DFT results

At the DFT (PBE) level, the neutral point defect Zr$_{\mathrm{Sn}}$ in A15 SnZr$_3$ [Pm$\bar{3}$n, #223] (zirconium-rich, 32 atoms/cell) (remark: doubtful: it includes the strain energy of another functional's geometry) shows a formation energy of -0.2 eV.
According to rSCAN, Al3In [Pm-3m] has a volume of 18 Å³ per atom.
At the rev-vdW-DF2 level, As substituting for Te (site 5 of 5) in Ge2BiSbTe5 [R3m] (5% As) shows a theoretical gap between filled and empty levels of 0.000 eV.
According to DFT (PBEsol), the (001) facet of monoclinic ordered Ge$_{0.5}$Si$_{0.5}$O$_2$ [P2$_1$/c, #14] (thickness t = 4.7 Å) has an ionization potential of 8.3 eV.
According to DFT-LDA, a (11-20) film of CdHgS2 (about 8 Å thick ({110} on the underlying cubic axes)) has a theoretical band gap of 1.0 eV.
At the PBE+D3(BJ) level, the point defect As$_{\mathrm{Se}}$ in trigonal WTaS$_3$Se [P3m1, #156] (site fraction 1/4) shows a substitution energy of 1.6 eV.
At the r2SCAN+D3(BJ)-ATM level, the neutral point defect Va$_{\mathrm{W}}$ in orthorhombic Ta$_3$W$_2$ [Fmmm, #69] (cell size N$_{atoms}$ = 35) shows a density of states within about 0.4 eV of the Fermi level of 0.914 states/eV per atom.
At the DFT (PBE) level, the (100) facet of monoclinic ordered Hf$_{0.8}$Ti$_{0.2}$C [C2/m, #12] (thickness t = 18.6 Å) (remark: doubtful: it includes the strain energy of another functional's geometry) shows a surface energy of 4.1 J/m².
At the DFT (PBEsol) level, the (001) surface of C54 TiSi2 [Fddd] (10.6 Å film) shows a density of states within about 0.2 eV of the Fermi level of 0.582 states/eV per atom.
At the DFT (PBE) level, orthorhombic Pt$_2$RhIrO$_8$ [Pmmm, #47] shows a density of 10.19 g/cm³, a mean distance to the nearest neighbour of 1.986 Å, a lattice constant a of 3.191 Å, a lattice constant b of 6.441 Å, a lattice constant c of 6.451 Å and a mean distance from Rh to its 6 nearest neighbours of 2.015 Å.
At the SevenNet-l3i5+D3(BJ) (machine-learned potential) level, the neutral point defect Va$_{\mathrm{As}}$ (next to 3 Al and 1 Ga) in CuPt-ordered Ga$_{0.5}$Al$_{0.5}$As (28-atom cell, chemical potentials of the pure elements) shows a formation energy of 3.3 eV.
Experimentally, SnCdAs2 (I-42d) has an electron affinity of 4.9 eV. At the hybrid DFT (HSE06) level, the (110) facet of chalcopyrite SnCdAs$_2$ [I$\bar{4}$2d, #122] (thickness t = 6.5 Å) shows an electron affinity of 4.6 eV.